Simulation summary

Q: What does r2SCAN give for NaBi3 [Pm-3m]?
A: The bulk elastic modulus is 44 GPa.